Simulation summary

crystal & space group & functional & electron-phonon resistivity at 300 K [μΩ cm] \\
\hline
TiVB2 & Pmma & DFT (r2SCAN) & 16 \\
Ca$_{3}$Rh & C2/m & DFT (r2SCAN) & 20 \\
Dy2InGe2 & P4/mbm & DFT (r2SCAN) & 52 \\
Y$_{4}$InS$_{3}$ & Pm$\bar{3}$m & DFT (r2SCAN) & 30 \\
ordered YGa$_{0.5}$Al$_{2.5}$ & Amm2 & DFT (PBEsol) & 19 \\
K$_{2}$YO$_{2}$ & P$\bar{3}$m1 & DFT (r2SCAN) & 4 \\
Sc$_{5}$MgB$_{4}$N$_{4}$ & R$\bar{3}$m & DFT (PBEsol) & 30 \\
TbCoGeH2 & P63/mmc & DFT (r2SCAN) & 38 \\
monoclinic NaSc2Te4 & P2/m & DFT (PBEsol) & 56 \\
LaC6O & P-3m1 & DFT (r2SCAN) & 70 \\
ScVB$_{4}$ & P6/mmm & DFT (r2SCAN) & 11 \\
Zr$_{4}$N$_{3}$ & P6$_{3}$/mmc & DFT (r2SCAN) & 54 \\